Computed values

| Formula | Case | Method | Remark | s-like net spin within the atom's PAW radius [electrons] | Spin-up minus spin-down p occupancy of the atom's PAW sphere [electrons] | l = 2 spin population in the atom's PAW augmentation sphere [electrons] |
|---|---|---|---|---|---|---|
| amorphous InGaZnO$_{4}$ with a low mass density of 5.24 g cm⁻³ | In atom (neighbours O at 2.14, 2.15, 2.18, 2.33 and 2.54 Å; nearest metal Zn at 2.99 Å; 2.01 Å from the defect) with the most spin in its sphere at an O vacancy (charge +1; the missing O was bonded to 2 In and 1 Zn; nearest metals In at 2.0 Å, In at 2.0 Å, Zn at 2.2 Å, Zn at 3.1 Å and Ga at 3.1 Å) | HSE06 on r²SCAN geometries | a learned potential made the glass; this form is never the stable one in HSE06 | 0.119 | 0.057 | 0.008 |
| amorphous multicomponent oxide with In, Ga and Zn cations in a mole ratio of 1:2:1 | Zn atom (neighbours O at 1.91, 1.93 and 1.94 Å; nearest metal Ga at 2.79 Å; 1.96 Å from the defect) at an O vacancy (charge +1; the missing O was bonded to 1 In, 2 Ga and 1 Zn; nearest metals Ga at 1.9 Å, Zn at 2.0 Å, In at 2.3 Å, Ga at 2.5 Å and Ga at 3.1 Å) | LAK on r²SCAN geometries | a learned potential made the glass; this form is never the stable one in HSE06 | 0.016 | 0.036 | 0.017 |